DFT results

## a Si vacancy with N in place of C beside it near the interface of SiO2 on the polar faces of 4H-SiC, 3.2 Å into the 4H-SiC from interface 1, the Si face, (0001), of 4H-SiC against SiO2
HSE06 results
remark: one site in one model; a broken-symmetry spin state; this method missed its lab check
position of the 0/-1 charge transition level relative to the valence-band maximum of 4H-SiC: 1.36 eV